First-principles data

A freestanding sheet of SnBiSbTe4 was studied in DFT-PBEsol, where its formation energy equals -0.2 eV/atom.

trigonal Mn9Cu3C2N (space group P-3m1) was studied in DFT-PBEsol, where its formation energy equals 0.0 eV/atom.

monoclinic Ti4CrMoN6 (space group C2/m) was studied in DFT (LDA) (remark: doubtful: it includes the strain energy of another functional's geometry), where its formation energy equals -1.9 eV/atom.

Zn4Se2TeS (space group I-42m) was studied in SevenNet-l3i5 (machine-learned potential), where its formation energy equals -0.7 eV/atom.

Within rVV10, a freestanding sheet of orthorhombic ordered W0.5Mo0.5O3 (space group Pmn21) (1 ML) is found to have a formation energy of -2.1 eV/atom.

Within PET-MAD-S 1.6 (machine-learned potential), monoclinic Rb12IClBr10 (space group C2/m) is found to have a formation energy of -2.1 eV/atom.

monoclinic Ni2Cu5 (space group C2/m) was studied in DFT (LDA) (remark: doubtful: it includes the strain energy of another functional's geometry), where its formation energy equals 0.0 eV/atom.

Within PET-OMat-S (machine-learned potential), hexagonal ScIn3C3 (space group P-6m2) is found to have a formation energy of 0.9 eV/atom.

monoclinic IrCo4 (space group C2/m) was studied in PET-OMat-S (machine-learned potential), where its formation energy equals 0.0 eV/atom.

Within LAK, HfSnO4 (space group I41md) (remark: doubtful: it includes the strain energy of another functional's geometry) is found to have a formation energy of -3.0 eV/atom.

In the lab, GeSb2Te4 (phase not stated) shows a formation enthalpy of -92 kJ/mol. Within optB86b-vdW, rhombohedral GeSb2Te4 (GST124) (space group R3m) (remark: doubtful: it includes the strain energy of another functional's geometry) is found to have a formation energy of -0.1 eV/atom.

orthorhombic ordered TaW0.5Mo0.5Al6 (space group Pmmm) was studied in DFT-PBE (remark: doubtful: it includes the strain energy of another functional's geometry), where its formation energy equals -0.2 eV/atom.

Within DFT-r2SCAN, monoclinic Ti4Ge2Ni3Si3 (space group C2) is found to have a formation energy of -0.3 eV/atom.

Within DFT-r2SCAN, triclinic SnGeSi22 (space group P1) (remark: doubtful: it includes the strain energy of another functional's geometry) is found to have a formation energy of 0.0 eV/atom.

Within PBE+D3(BJ), monoclinic TiSnS2Se2 (space group Pm) is found to have a formation energy of -0.8 eV/atom.

Within WC, orthorhombic Y3InN4 (space group Pmmm) is found to have a formation energy of -1.3 eV/atom.

monoclinic InGa3N3As (space group Cm) was studied in PET-OMAD-S (machine-learned potential), where its formation energy equals -0.1 eV/atom.

monoclinic ordered YTa0.5Nb0.5O4 (space group C2) was studied in revTPSS (remark: doubtful: it includes the strain energy of another functional's geometry), where its formation energy equals -3.2 eV/atom.

trigonal TaWS3Te (space group P3m1) was studied in optB88-vdW (remark: doubtful: it includes the strain energy of another functional's geometry), where its formation energy equals -0.9 eV/atom.

Within PET-OMat-S (machine-learned potential), CuPt-ordered InGaAs2 (space group R3m) is found to have a formation energy of -0.3 eV/atom.

Experiment gives W2C (P-3m1) a formation enthalpy of -26.4 kJ/mol (298 K). Within DFT-PBEsol, zeta-Fe2N-type ditungsten carbide is found to have a formation energy of -0.1 eV/atom.

Within DFT (LDA), cubic WSBr (space group F-43m) (remark: doubtful: it includes the strain energy of another functional's geometry) is found to have a formation energy of -0.9 eV/atom.

Within DFT-PBEsol, monoclinic TiNb2Co4Al5 (space group Pm) is found to have a formation energy of -0.3 eV/atom.

Within DFT-PBE, rhombohedral ordered Sc0.6In0.2Al0.2N (space group R3m) (remark: doubtful: it includes the strain energy of another functional's geometry) is found to have a formation energy of -1.3 eV/atom.